Computed values

interstitial O at the metastable form of the coincidence interface of NiAl(110) with N-terminated wurtzite AlN(000-1), most stable site, one solute atom per 0.93 nm², matched at 8:11 surface cells, rotated by 12.4°, AlN strained by 3.7% and -2.7%
functional: DFT-r2SCAN
remark: an idealized interface, with no sites tried inside the AlN; the clean interface may be only metastable
Voronoi volume of the O solute: 11.8 Å³